First-principles data

When an In-on-Pd substitution in BaPdGa6 in P4/mmm, No. 123 (1 out of 4) is calculated with DFT-HSE06, the electronic DOS in a window of about ±0.4 eV centered on the Fermi energy is 0.257 states/eV per atom. We ran DFT-r2SCAN on a neutral missing Cu atom in TiNi4Cu in F-43m, No. 216 (24-atom supercell) and found that its electronic DOS in a window of about ±0.4 eV centered on the Fermi energy is 0.753 states/eV per atom. We ran r2SCAN+SOC on TiMo3Al12 in Cm, No. 8 (remark: doubtful: the average over energy may be far from the value at the Fermi level itself, and can even change the other way) and found that its electronic DOS in a window of about ±0.4 eV centered on the Fermi energy is 0.361 states/eV per atom. We ran r2SCAN+rVV10 on a neutral missing Zr atom (7-fold site) in Zr5Pb3Sb in P6_3/mcm, No. 193 (36-atom supercell) and found that its electronic DOS in a window of about ±0.4 eV centered on the Fermi energy is 0.551 states/eV per atom. We ran BEEF-vdW on an Au-on-Rh substitution (site 1 of 3) in IrRh5Pt4 in P4/mmm, No. 123 (dopant: Au, 5%) and found that its electronic DOS in a window of about ±0.4 eV centered on the Fermi energy is 1.597 states/eV per atom. We ran r2SCAN+rVV10 on Co4B3 in C2/c and found that its electronic DOS in a window of about ±0.4 eV centered on the Fermi energy is 0.640 states/eV per atom, its DOS spin polarization near E_F is -43.71 % and its maximum local spin moment is 1.133 μ_B. We ran HSEsol on Sr2Bi3 in C2/m, No. 12 and found that its electronic DOS in a window of about ±0.4 eV centered on the Fermi energy is 0.337 states/eV per atom. When a neutral Ga-on-Mo antisite in Hf2MoGa5 in I4/mmm (32-atom cell) is calculated with DFT-PBEsol, the electronic DOS in a window of about ±0.4 eV centered on the Fermi energy is 0.409 states/eV per atom. When a neutral missing Sr atom (next to 6 Pd and 2 Si) in Sr3Pd3Si in P-1, No. 2 (28-atom supercell) is calculated with HSEsol, the electronic DOS in a window of about ±0.4 eV centered on the Fermi energy is 0.353 states/eV per atom. When an Ag-on-Au substitution (next to 1 Au, 4 Bi, 4 Cu and 1 Sn) in Au2Cu2SnBi in I4mm, No. 107 (1 out of 10) is calculated with GAM, the electronic DOS in a window of about ±0.4 eV centered on the Fermi energy is 0.343 states/eV per atom. When a neutral missing Zn atom in Y2ZnAl in Amm2, No. 38 (24-atom supercell) is calculated with DFT-r2SCAN, the electronic DOS in a window of about ±0.4 eV centered on the Fermi energy is 0.955 states/eV per atom. When Pb substituting for Al (next to 12 Ag) in Ag7Al3 in P-1 (1 in 9) is calculated with DFT-HSE06, the electronic DOS in a window of about ±0.4 eV centered on the Fermi energy is 0.236 states/eV per atom.